Calculated properties

[DFT (r2SCAN)] ordered Ta0.5Nb0.5Ga3 [P4/mmm], +1.5% biaxial strain in the (001) plane: ε_⊥ (normal to the (001) plane) = -0.656 %